First-principles data

crystal & case & functional & remark & weakening of adsorption relative to the clean surface (positive if weaker) [eV] \\
\hline
adsorbed Ir(CH2CHCH2)(CO)3 on Ir(211) with preadsorbed CH2CHCH2 at 2.2 per nm² & in-plane cell area 1.82 nm² & rev-vdW-DF2 & this method missed its lab check on clean surfaces; it may split as it lands; an adsorbed state may be short-lived & 0.57 \\